Computed values

| compound | system | functional | remark | result |
|---|---|---|---|---|
| bare Cu(111) following bromine adsorption, 1.5 × 10¹⁴ cm⁻² Br added | surface unit cell of 0.66 nm² | r2SCAN+rVV10 | from a provisional projection | back-bond strength as mean ICOHP before modification, Cu–Cu bonds that stay intact at surface Cu bonding to 1 added Br -0.86 eV; post-modification mean ICOHP of surviving Cu-Cu back bonds at surface Cu bonded to 1 added Br -0.80 eV |
| cuprite Cu2O | Li substitutional on Cu, chemical potentials referenced to the elemental phases | r2SCAN with HSE06 band edges | not checked against measurements | defect formation energy E^f for a mid-gap Fermi level -2.10 eV; equilibrium charge state for a mid-gap Fermi level 0.00 e |